Calculated properties

Q: What does r2SCAN+rVV10 give for MnBiTe2I [#156]?
A: The highest hole effective mass in any crystal direction is 4.39 mₑ, the VB1–VB2 splitting at the VBM is 0.20 eV, the minimum CB to CB+1 separation ΔE_min around the CBM is 0.14 eV and the minimum VB1–VB2 splitting over states near the VBM is 0.03 eV.

Task: estimate the r2SCAN+rVV10 result for Tl2TeCl6 [#225].
Answer: density 4.97 g/cm³, E_compound − E_competing phases -45 meV per atom and energy of cohesion 2.71 eV per atom

Q: What does PBEsol give for KBa2Ge2Cl [Cmmm]?
A: The magnetic moment is 0.00 Bohr magnetons per atom.

Task: estimate the HSE06 result for RbAlO2 (rubidium aluminate) [#227].
Answer: calculated direct band gap 5.07 eV, density 3.70 g/cm³ and E_compound − E_competing phases 17 meV per atom